First-principles data

nickel monosilicide [Pnma], tin-on-nickel substitution (SnNi) by DFT-PBEsol (remark: not checked against measurements) => E_f − E_f,min for Sn sites, Ni-rich limit bounded by zero native defect formation energy 4.37 eV, E_f − E_f,min for Sn sites, Si-rich limit bounded by zero native defect formation energy 0.24 eV, formation energy relative to the most stable Sn site, at the midpoint of the chemical potential range 2.31 eV